First-principles data

When hcp V [#194] is calculated with MEAM (force field) (remark: doubtful: it relaxed to a cell whose proportions differ from the given one's by over 8%), the E − E_bcc is 66.29 meV per atom.
When Rb [Fddd] is calculated with MS2 (remark: doubtful: it includes the strain energy of another functional's geometry), the E − E_bcc is 62.94 meV per atom.